First-principles data

Compound & Space group & Method & Remark & Largest site-resolved magnetic moment [Bohr magnetons] & μ_0M_s [T] \\
\hline
W2MoO7 & P1 & r2SCAN+U+rVV10 & the magnetic order is undecided & 1.52 & 0.14 \\